DFT results

gaseous SrO, name: strontium monoxide; ωB97M-V without VV10//ωB97X-D3(BJ) (remark: not checked against measurements); mean static electronic polarisability: 7.07 Å3
gaseous TiCl(OH)2, name: chlorodihydroxotitanium; ωB97M-V without VV10//ωB97X-D3(BJ) (remark: not checked against measurements); mean static electronic polarisability: 8.57 Å3
gaseous Si(OMe)3(OEt), name: ethoxytrimethoxysilane; ωB97M-V without VV10//ωB97X-D3(BJ) (remark: not checked against measurements); mean static electronic polarisability: 14.9 Å3
gaseous Fe(C4H6)(CO), name: (butadiene)(carbonyl)iron; ωB97M-V without VV10//ωB97X-D3(BJ) (remark: not checked against measurements; spin-contaminated); mean static electronic polarisability: 14.2 Å3
gaseous Si(vinyl)4, name: tetravinylsilane; ωB97M-V without VV10//ωB97X-D3(BJ) (remark: not checked against measurements); mean static electronic polarisability: 18.6 Å3
gaseous Mn(MeCp)(CO)3, name: tricarbonyl(methylcyclopentadienyl)manganese; ωB97M-V without VV10//ωB97X-D3(BJ) (remark: not checked against measurements); mean static electronic polarisability: 19.7 Å3
gaseous Ru(OMe)2, name: dimethoxoruthenium; ωB97M-V without VV10//ωB97X-D3(BJ) (remark: not checked against measurements); mean static electronic polarisability: 11.6 Å3
gaseous BCl2(StBu), name: (tert-butanethiolato)dichloroborane; ωB97M-V without VV10//ωB97X-D3(BJ) (remark: not checked against measurements); mean static electronic polarisability: 17.0 Å3
gaseous MoF4Cl2, name: dichlorotetrafluoromolybdenum; ωB97M-V without VV10//ωB97X-D3(BJ) (remark: not checked against measurements); mean static electronic polarisability: 12.5 Å3
gaseous Ga(OAc), name: (acetato)gallium; ωB97M-V without VV10//ωB97X-D3(BJ) (remark: not checked against measurements); mean static electronic polarisability: 9.36 Å3
gaseous In(iPr)2, name: diisopropylindium; ωB97M-V without VV10//ωB97X-D3(BJ) (remark: not checked against measurements); mean static electronic polarisability: 19.5 Å3
gaseous Pt(CO)2(NCMe), name: (acetonitrile)dicarbonylplatinum; ωB97M-V without VV10//ωB97X-D3(BJ) (remark: not checked against measurements); mean static electronic polarisability: 15.1 Å3
gaseous InBr2I, name: dibromoiodoindium; ωB97M-V without VV10//ωB97X-D3(BJ) (remark: not checked against measurements); mean static electronic polarisability: 17.3 Å3
gaseous PtO(OH)2, name: dihydroxooxoplatinum; ωB97M-V without VV10//ωB97X-D3(BJ) (remark: not checked against measurements); mean static electronic polarisability: 7.39 Å3
gaseous NMe2, name: dimethylaminyl radical; ωB97M-V without VV10//ωB97X-D3(BJ) (remark: not checked against measurements); mean static electronic polarisability: 5.52 Å3
gaseous In(SiH3), name: (silyl)indium; ωB97M-V without VV10//ωB97X-D3(BJ) (remark: not checked against measurements); mean static electronic polarisability: 13.1 Å3
gaseous Cu(acac), name: (acetylacetonato)copper; ωB97M-V without VV10//ωB97X-D3(BJ) (remark: not checked against measurements); mean static electronic polarisability: 13.8 Å3
gaseous Ni(C2H4), name: (ethylene)nickel; ωB97M-V without VV10//ωB97X-D3(BJ) (remark: not checked against measurements); mean static electronic polarisability: 8.53 Å3
gaseous GeMe3(NSi2H6), name: (disilylamino)trimethylgermane; ωB97M-V without VV10//ωB97X-D3(BJ) (remark: not checked against measurements); mean static electronic polarisability: 18.8 Å3
gaseous HfCp2Br2, name: dibromobis(cyclopentadienyl)hafnium; ωB97M-V without VV10//ωB97X-D3(BJ) (remark: not checked against measurements); mean static electronic polarisability: 26.6 Å3
gaseous WF5(NHtBu), name: (tert-butylamido)pentafluorotungsten; ωB97M-V without VV10//ωB97X-D3(BJ) (remark: not checked against measurements); mean static electronic polarisability: 15.9 Å3
gaseous InH2(tBu), name: (tert-butyl)dihydridoindium; ωB97M-V without VV10//ωB97X-D3(BJ) (remark: not checked against measurements); mean static electronic polarisability: 13.7 Å3
gaseous TiF(OH)3, name: fluorotrihydroxotitanium; ωB97M-V without VV10//ωB97X-D3(BJ) (remark: not checked against measurements); mean static electronic polarisability: 7.18 Å3
gaseous MnMe(CO)4, name: tetracarbonyl(methyl)manganese; ωB97M-V without VV10//ωB97X-D3(BJ) (remark: not checked against measurements); mean static electronic polarisability: 15.6 Å3